First-principles data

| formula | case | theory | remark | result |
|---|---|---|---|---|
| gas-phase reaction Nb(CH3O)5 → Nb(CH3O)4 + CH3O | - | a collision-limit estimate on ωB97M(2)//PBE0-D3(BJ) with Lindemann falloff | not checked against measurements | log10 of the upper-bound rate coefficient in s⁻¹ (300 °C, 100 Pa N2 buffer gas) -15.7 |
| conversion of NH2OH + Si(OH)3(OB(OH)2) to B(OH)2(ONH2) + Si(OH)4 in water | un-ionized molecules at 1 M in pure water, without explicit solvation | ωB97M-V/SMD//B3LYP-D4 | checked against only a few measurements | ΔG_rxn at 25 °C -3.8 kJ/mol; electronic energy of reaction -0.4 kJ/mol |
| H-covered AlN(000-1) | reaction Mg(C5H5)2(g) + H* → MgC5H5* + C5H6(g) (exchange with a surface group; the molecule's C atom bonds to the surface group's H atom, and the rest of the molecule stays on the surface) at a surface N atom, H on three top atoms in four, 1.00 nm² cell | HSE06-D3(BJ)//r²SCAN+rVV10 | not checked against measurements; crowded by its periodic images; includes a rearrangement after desorption | energetic span of the reaction path, desorption included (largest rise from any state to a later one) 1.57 eV |
| an isolated pair of neutral Na and Pb atoms | lowest electronic state found, spin-unrestricted | scalar-relativistic r²SCAN | - | number of unpaired electrons (nα − nβ) at r = 0.25 Å 1; number of unpaired electrons (nα − nβ) at r = 0.3 Å 1; number of unpaired electrons (nα − nβ) at r = 0.35 Å 1; number of unpaired electrons (nα − nβ) at r = 0.4 Å 1; number of unpaired electrons (nα − nβ) at r = 0.45 Å 1; number of unpaired electrons (nα − nβ) at r = 0.5 Å 1 |
| β-ZrF4(100) with one ZrF4 adunit | reaction Zr* + NH3(g) → Zr(NH3)* at the added Zr atom (originally bonded to 6 F), 1.54 nm² surface cell | r²SCAN+rVV10 | not checked against measurements | reaction energy ΔE for taking up the ligand -1.62 eV |
| CH2NH surface species on a RuAl(100) slab with aluminum termination | - | RPBE//rev-vdW-DF2 | the same calculation in rev-vdW-DF2 missed its lab check | adsorption energy (negative values indicate binding) -1.18 eV; ΔE_form with CH4, NH3 and H2 gases as the energy reference 1.28 eV |
| SiCl2N(CH3)2 adsorbed on Si-terminated MnP-type RhSi(011) (axes b < a < c) | - | rev-vdW-DF2 | this method missed its lab check | formation energy with gas-phase CH4, NH3, SiH4, HCl and H2 molecules as reference -2.37 eV |
| perovskite-type SrTiO3 in which barium replaces 3 of the strontium atoms in 4 formula units | lowest arrangement found, (001) film at +3% biaxial strain, space group Pmm2, pseudocubic axes a ≤ b | PBEsol on r²SCAN+rVV10 geometries | not checked against measurements; for one orientation of the dopants | avg. Ti Born effective charge (BEC, aa component) 5.37 e; ⟨Z*bb⟩ of Ti 5.37 e; average c-axis Born charge of titanium 6.79 e; avg. O Born effective charge (BEC, aa component) -2.72 e; ⟨Z*bb⟩ of O -2.72 e; average c-axis Born charge of oxygen -3.15 e |